Calculated properties

DFT-r2SCAN gives K2TlZn2F7 (space group I4/mmm, #139) an average Bader volume per K atom of 19.1 Å³, an average Bader volume per Tl atom of 23.8 Å³, an average Bader volume per Zn atom of 8.4 Å³ and an average Bader volume per F atom of 13.9 Å³.
DFT-r2SCAN gives Rh4IrCu (space group C2/m) an average Bader volume per Rh atom of 13.9 Å³, an average Bader volume per Ir atom of 14.9 Å³ and an average Bader volume per Cu atom of 10.7 Å³.
DFT-r2SCAN gives Ni2RhGe (space group P21) an average Bader volume per Ni atom of 10.6 Å³, an average Bader volume per Rh atom of 14.9 Å³ and an average Bader volume per Ge atom of 12.2 Å³.
r²SCAN+rVV10 predicts that C7H5FeNO5 (space group P2_1/c, #14) has an average Bader volume per N atom of 12.5 Å³, an average Bader volume per H atom of 4.4 Å³, an average Bader volume per Fe atom of 9.0 Å³, an average Bader volume per C atom of 8.6 Å³ and an average Bader volume per O atom of 15.5 Å³.